Computed values

Within DFT (r2SCAN), Mo2Ag6O7IF3 [P3m1, No. 156] is found to have a misfit strain for the best symmetry-preserving match to Si(111) of 0.7 %, a MCIA on the silicon (111) substrate for mismatch up to 2% of 51 Å², a lattice mismatch strain with Si(111) for the best simple match that retains symmetry of 0.7 % and an in-plane strain for the best simple epitaxial match to the silicon (111) substrate of 0.7 %.

Within DFT (r2SCAN), NaMn2GaO4 [I-4] is found to have a maximum on-site magnetic moment of 3.94 μ_B, a net magnetization of 0.00 T and an energy of the lowest non-ferromagnetic order relative to the ferromagnetic state of -140 meV per magnetic atom.

Ni7Cu2O9 [I4/mmm, No. 139] was studied in DFT (r2SCAN), where its crystal density equals 6.88 g/cm³, its E_compound − E_competing phases equals 46 meV per atom and its crystal binding energy relative to isolated atoms equals 4.69 eV per atom.

FeBa2F6 [I4/mmm, No. 139] was studied in r2SCAN+U, where its misfit strain for the best symmetry-preserving match to Fe(001) equals 3.8 %.